FeHfSbO₆ (P4₂nm) by r2SCAN+U -> elastic constant (C11) 271 GPa, elastic constant (C12) 179 GPa, elastic constant (C13) 148 GPa, elastic constant (C33) 431 GPa, elastic constant (C44) 103 GPa, elastic constant (C66) 202 GPa
antifluorite Mg₂Sn by DFT (r2SCAN) -> elastic constant (C11) 88.5 GPa, elastic constant (C12) 24.9 GPa, elastic constant (C44) 40.0 GPa; vs measured: C11 82.4 GPa (300 K), C12 20.8 GPa, C44 36.6 GPa (300 K)
CoCrO₃ (R3̄) by r2SCAN+U -> elastic constant (C15) 10.7 GPa
Ba₃In₃Ga (C2/m) by DFT (r2SCAN) -> elastic constant (C44) 28.1 GPa, elastic constant (C55) 17.7 GPa, elastic constant (C66) 7.6 GPa, elastic constant (C15) -1.9 GPa, elastic constant (C25) 4.3 GPa, elastic constant (C35) -1.3 GPa
U2Ir2In (P4/mbm) by DFT (r2SCAN) -> elastic constant (C11) 180 GPa, elastic constant (C12) 121 GPa, elastic constant (C13) 109 GPa, elastic constant (C33) 185 GPa, elastic constant (C44) 47.8 GPa, elastic constant (C66) 51.7 GPa
SrCF (C2/m) by DFT (r2SCAN) -> elastic constant (C46) 13.6 GPa
Zr₃Pd₄Zn₂ (C2/m) by DFT (r2SCAN) (remark: elastically unstable) -> elastic constant (C46) -6.1 GPa
MgRuCuGa (Pmmm) by DFT (r2SCAN) -> elastic constant (C44) 48.5 GPa, elastic constant (C55) 92.8 GPa, elastic constant (C66) 118 GPa
NaCaVO4 (Cmcm) by DFT (r2SCAN) -> elastic constant (C44) 38.1 GPa, elastic constant (C55) 44.3 GPa, elastic constant (C66) 19.4 GPa
Sr₃Mn₂VO₉ (P2/c) by r2SCAN+U -> elastic constant (C46) 33.2 GPa
La8RhIr5 (I-4) by DFT (r2SCAN) -> elastic constant (C11) 109 GPa, elastic constant (C12) 50.1 GPa, elastic constant (C13) 50.7 GPa, elastic constant (C33) 111 GPa, elastic constant (C44) 14.2 GPa, elastic constant (C66) 13.5 GPa
CaS₂O₇ (P1̄) by DFT (r2SCAN) -> elastic constant (C45) -12.0 GPa, elastic constant (C46) -6.2 GPa, elastic constant (C56) 8.3 GPa